Calculated properties

Within r2SCAN+rVV10, vacancy-compensated HfO2:Y (space group Pca21, 12.5 at.% Y on a cation basis, 3.12% of O sites empty, dopants filling neighboring cation planes ⊥ c in turn) (Hf28Y4O62 cell relaxed to zero stress, spatially uniform P reversal passing through the tetragonal configuration) (remark: this method missed its lab check; a more distorted form of the stress-free polar phase is lower; real films switch at far lower fields) is found to have an intrinsic Ec from the steepest slope of the path (forward) of 10.5 MV/cm and a homogeneous-switching coercive field from the path's steepest slope, backward of 6.5 MV/cm.

N,F-codoped polar orthorhombic Hf0.5Zr0.5O2 (Pca2_1) with N on 3.12% and F on 3.12% of the anion sites (zero stress, single Hf16Zr16O60N2F2 SQS, homogeneous polarization switching via the tetragonal phase) was studied in LDA (remark: the same calculation in r2SCAN+rVV10 missed its lab check; real films switch at far lower fields), where its intrinsic Ec from the steepest slope of the path (forward) equals 14.0 MV/cm and its homogeneous-switching coercive field from the path's steepest slope, backward equals 14.5 MV/cm.

cation-codoped polar orthorhombic HfO2 containing Mg (3.12% of cation sites) and Nb (6.25% of cation sites) (zero stress, single Hf29Nb2MgO64 SQS, homogeneous polarization switching via the tetragonal phase) was studied in r2SCAN+rVV10 (remark: this method missed its lab check; real films switch at far lower fields), where its intrinsic Ec from the steepest slope of the path (forward) equals 15.3 MV/cm and its homogeneous-switching coercive field from the path's steepest slope, backward equals 17.1 MV/cm.

polar orthorhombic Hf0.75Zr0.25O2 (space group 29) with a cation-site Si fraction of 6.25% (zero stress, one Hf23Zr7Si2O64 SQS supercell, coherent switching, oxygen moving across the cation planes, Pbcm pathway) was studied in r2SCAN+rVV10 (remark: this method missed its lab check; real films switch at far lower fields), where its intrinsic Ec from the steepest slope of the path (forward) equals 20.1 MV/cm and its homogeneous-switching coercive field from the path's steepest slope, backward equals 20.2 MV/cm.

Within r²SCAN, polar orthorhombic (Pca21) Hf0.5Zr0.5O2 with Eu on 6.25% of the cation sites and compensating vacancies on 1.56% of the O sites (stress-free, one quasi-random Hf15Zr15Eu2O63 cell, uniform polarization reversal through the tetragonal structure) (remark: the same calculation in r2SCAN+rVV10 missed its lab check; the tetragonal structure is distorted; real films switch at far lower fields) is found to have an intrinsic Ec from the steepest slope of the path (forward) of 11.9 MV/cm and a homogeneous-switching coercive field from the path's steepest slope, backward of 7.6 MV/cm.

HfO2:Sc (Pca2₁, 6.25% cation-site substitution, 1.56% of O sites vacant for charge balance) ((001)-oriented film at +1% epitaxial strain, biaxial, one Hf30Sc2O63 special quasirandom structure, uniform switching through the t-phase) was studied in LDA (remark: the same calculation in r2SCAN+rVV10 missed its lab check; the tetragonal structure is distorted; real films switch at far lower fields), where its intrinsic Ec from the steepest slope of the path (forward) equals 16.2 MV/cm and its homogeneous-switching coercive field from the path's steepest slope, backward equals 15.0 MV/cm.

wurtzite AlN with Y on 33.3% of the cation sites ((0001) film at -3% biaxial strain, one quasi-random Al32Y16N48 cell, uniform polarization reversal through the layered hexagonal structure) was studied in r2SCAN+rVV10 (remark: this method missed its lab check; real films switch at far lower fields), where its intrinsic Ec from the steepest slope of the path (forward) equals 46.9 MV/cm and its homogeneous-switching coercive field from the path's steepest slope, backward equals 48.9 MV/cm.

Mg/Sn co-substituted wurtzite GaN with cation-site fractions of 12.5% Mg and 12.5% Sn (zero stress, one Ga36Mg6Sn6N48 SQS supercell, coherent switching path through the planar layered-hexagonal structure) was studied in GGA-PBEsol (remark: the same calculation in r2SCAN+rVV10 missed its lab check; real films switch at far lower fields), where its intrinsic Ec from the steepest slope of the path (forward) equals 31.7 MV/cm and its homogeneous-switching coercive field from the path's steepest slope, backward equals 31.7 MV/cm.

polar orthorhombic Hf0.5Zr0.5O2 (space group 29) with a cation-site Ce fraction of 12.5% (uniform switching with polar-spacer interchange, (001) film, ε_biax = +2%, one quasirandom Hf14Zr14Ce4O64 cell) was studied in GGA-PBEsol (remark: the same calculation in r2SCAN+rVV10 missed its lab check; real films switch at far lower fields), where its intrinsic Ec from the steepest slope of the path (forward) equals 16.5 MV/cm and its homogeneous-switching coercive field from the path's steepest slope, backward equals 19.4 MV/cm.

Within r2SCAN+rVV10, Li/Zr co-substituted wurtzite GaN with cation-site fractions of 12.5% Li and 25% Zr (zero stress, one Ga30Zr12Li6N48 SQS supercell, coherent switching path through the planar layered-hexagonal structure) (remark: this method missed its lab check; real films switch at far lower fields) is found to have an intrinsic Ec from the steepest slope of the path (forward) of 14.0 MV/cm and a homogeneous-switching coercive field from the path's steepest slope, backward of 15.4 MV/cm.

cation-codoped polar orthorhombic ZrO2 containing Ba (6.25% of cation sites) and Nb (12.5% of cation sites) (fully relaxed at zero stress, one Zr26Nb4Ba2O64 special quasirandom structure, uniform switching path that exchanges the polar and spacer layers) was studied in r²SCAN (remark: the same calculation in r2SCAN+rVV10 missed its lab check; real films switch at far lower fields), where its intrinsic Ec from the steepest slope of the path (forward) equals 8.0 MV/cm and its homogeneous-switching coercive field from the path's steepest slope, backward equals 7.8 MV/cm.

wurtzite GaN with Sr on 4.17% of the cation sites and Si on 4.17% of the cation sites (stress-free, one quasi-random Ga44Sr2Si2N48 cell, uniform polarization reversal through the layered hexagonal structure) was studied in LDA (remark: the same calculation in r2SCAN+rVV10 missed its lab check; real films switch at far lower fields), where its intrinsic Ec from the steepest slope of the path (forward) equals 43.5 MV/cm and its homogeneous-switching coercive field from the path's steepest slope, backward equals 44.2 MV/cm.